Computed values

Q: What does PBE0-D3(BJ)/SMD//B3LYP-D4 with 12 explicit outer waters give for the conversion of [Zn(C2H7NO)(H2O)4]²⁺ to [Zn(C2H7NO)2(H2O)2]²⁺ in water with uptake of one C2H7NO and loss of 2 H2O (ligand, in any protonation state: ethanolamine) (remark: the same calculation in ωB97M-V/SMD missed its lab check; the method's mean absolute error on like measurements is 2.2 log units)?
A: The log stability constant (log₁₀ K) at 25 °C is 3.7.

Q: What does r²SCAN-D4/SMD//B3LYP-D4 with 12 explicit outer waters give for the aqueous equilibrium [Ga(H2O)6]³⁺ + H2NSO3⁻ ⇌ [Ga(H2NSO3)(H2O)5]²⁺ + H2O (ligand, in any protonation state: sulfamate) (remark: the same calculation in ωB97M-V/SMD missed its lab check; the method's mean absolute error on like measurements is 1.9 log units)?
A: The log stability constant (log₁₀ K) at 25 °C is -0.6.

Task: estimate the PBE0-D3(BJ)/SMD//B3LYP-D4 with no outer waters result for the formation of the neutral complex [Mg(C2O4)(H2O)4] from [Mg(H2O)6]²⁺ and C2O4²⁻ with release of 2 H2O in aqueous solution (ligand, in any protonation state: oxalate) (remark: the same calculation in ωB97M-V/SMD missed its lab check; the method's mean absolute error on like measurements is 8.8 log units).
Answer: log stability constant (log₁₀ K) at 25 °C 11.8

Task: estimate the LC-ωPBE-D3(BJ)/SMD//B3LYP-D4 with no outer waters result for Cl⁻ coordination to aqueous [InCl4(H2O)2]⁻ that releases H2O and forms [InCl5(H2O)]²⁻ (remark: the same calculation in ωB97M-V/SMD missed its lab check; the method's mean absolute error on like measurements is 8.8 log units).
Answer: log stability constant (log₁₀ K) at 25 °C 2.3